{"formula": "rock-salt NaBr", "case": "point defect Te(Br), 1 in 16", "xc": "DFT (PBE)", "total magnetization of the cell [μB]": 1, "maximum local spin moment [μB]": 0.323}
{"formula": "MnP₂O₆", "sg": "P3̄1m", "case": "point defect Oᵢ×, 27-atom cell", "xc": "DFT (PBE)", "total magnetization of the cell [μB]": 15, "maximum local spin moment [μB]": 4.910}
{"formula": "Pd₃P₂S₈", "sg": "P3̄m1", "case": "point defect Sn(P), 1 in 4", "xc": "PBE+D3(BJ)", "remark": "doubtful", "total magnetization of the cell [μB]": 0.209, "maximum local spin moment [μB]": 0.037}
{"formula": "wurtzite AlN", "sg": "P6₃mc", "case": "point defect Ge(N), under +2.4% of biaxial strain in the (0001) plane, 1 in 24", "xc": "DFT (PBE)", "total magnetization of the cell [μB]": 1, "maximum local spin moment [μB]": 0.279}
{"formula": "HfZrTi₂Se₈", "sg": "Pmm2", "case": "point defect Nb(Ti) (site 1 of 2), 1 in 4", "xc": "DFT (r2SCAN)", "remark": "doubtful", "total magnetization of the cell [μB]": 0.111, "maximum local spin moment [μB]": 0.037}
{"formula": "CaCH2O3Cl", "sg": "C2/m", "case": "neutral Li interstitial, 32-atom cell", "xc": "DFT-LDA", "total magnetization of the cell [μB]": 0.993, "maximum local spin moment [μB]": 0.101}
{"formula": "CdCl₂", "sg": "P4̄m2", "case": "point defect In(Cd), 1 in 8", "xc": "PBE+D3(BJ)", "total magnetization of the cell [μB]": 0.926, "maximum local spin moment [μB]": 0.218}
{"formula": "CdMnTe₂", "sg": "Cm", "case": "point defect V(Te)× (next to 1 Cd and 3 Mn), 32-atom cell", "xc": "DFT (PBEsol)", "total magnetization of the cell [μB]": 0.000, "maximum local spin moment [μB]": 4.215}
{"formula": "Cd4S3Se", "sg": "P-43m", "case": "Sb substituting for S, 1 in 12", "xc": "DFT (PBEsol)", "remark": "doubtful: the moment doesn't fit the electron count, so bands are partly filled on this k-mesh", "total magnetization of the cell [μB]": 0.539, "maximum local spin moment [μB]": 0.105}
{"formula": "Sn4S7Se", "sg": "R3m", "case": "As substituting for S (site 2 of 3), 7.14% As", "xc": "DFT (PBE)", "remark": "doubtful", "total magnetization of the cell [μB]": 0.334, "maximum local spin moment [μB]": 0.083}
{"formula": "rutile GeO2", "sg": "P42/mnm", "case": "P substituting for O, 6.25% P", "xc": "DFT (PBEsol)", "total magnetization of the cell [μB]": 0.969, "maximum local spin moment [μB]": 0.326}
{"formula": "Zn₂Sn₃O₈", "sg": "P6₃mc", "case": "point defect P(O) (next to 3 Sn), 1 in 16", "xc": "DFT (r2SCAN)", "total magnetization of the cell [μB]": 0.999, "maximum local spin moment [μB]": 0.291}
{"formula": "WMoS₃Te", "sg": "P3m1", "case": "point defect As(Te) (next to 3 Mo), 16.7% As", "xc": "DFT (PBE)", "remark": "doubtful", "total magnetization of the cell [μB]": 0.000, "maximum local spin moment [μB]": 0.000}
{"formula": "Cd2SSe", "sg": "P1", "case": "As substituting for S (site 1 of 3), 1 in 6", "xc": "DFT (PBEsol)", "remark": "doubtful", "total magnetization of the cell [μB]": 0.441, "maximum local spin moment [μB]": 0.093}
{"formula": "In₃GaAl₂N₆", "sg": "P1", "case": "point defect V(In)× (site 3 of 3), 24-atom cell", "xc": "DFT (PBEsol)", "remark": "doubtful: it relaxed to a cell whose proportions differ from the given one's by over 8%", "total magnetization of the cell [μB]": 3, "maximum local spin moment [μB]": 0.461}
{"formula": "ilmenite MgSnO₃", "case": "point defect Li(Mg), 1 in 8", "xc": "DFT (PBEsol)", "total magnetization of the cell [μB]": 0.996, "maximum local spin moment [μB]": 0.100}